Computed values

HgSr (space group Pm-3m, no. 221), (1 1 0) face, film thickness 11.4 Å | PBE | surface energy: 0.5 J/m2
Ba2InBi (space group Amm2), (010) surface, 5.3 Å film | PW91 (remark: doubtful: it includes the strain energy of another functional's geometry) | surface energy: 0.6 J/m2
rock-salt titanium nitride, (1 1 0) face, film thickness 10.3 Å | WC (remark: doubtful: it includes the strain energy of another functional's geometry) | surface energy: 3.1 J/m2
PtPd (space group P4/nmm, no. 129), (1 0 0) face, film thickness 6.9 Å | LDA | surface energy: 2.3 J/m2
R-niobium pentoxide, (1 0 0) face, film thickness 12.9 Å | SevenNet-0 (machine-learned potential) | surface energy: 0.6 J/m2
tetragonal barium peroxide (space group I4/mmm, no. 139), (0 0 1) face, film thickness 10.1 Å | MACE-MPA-0 (machine-learned potential) | surface energy: 0.4 J/m2
IrRu (space group P4/mmm, no. 123), (1 1 0) face, film thickness 7.7 Å | LDA (remark: doubtful: it includes the strain energy of another functional's geometry) | surface energy: 3.9 J/m2
WTaN2 (space group P3m1, no. 156), (11-20) face, film thickness 7.6 Å | r2SCAN (remark: doubtful: it includes the strain energy of another functional's geometry) | surface energy: 1.2 J/m2
NiPtFe2 (space group Pmmm, no. 47), (1 1 0) face, film thickness 4.2 Å | EAM (force field) | surface energy: 2.1 J/m2
In3Ni2 (space group P-3m1, no. 164), (0001) face, film thickness 15.9 Å | PET-OMat-S (machine-learned potential) | surface energy: 0.9 J/m2
AlGaInAs3 (space group Imm2, no. 44), (0 1 0) face, film thickness 8.3 Å | PBE | surface energy: 0.6 J/m2
YKS2 (space group R-3m, no. 166), (11-20) face, film thickness 8.1 Å | r2SCAN | surface energy: 0.7 J/m2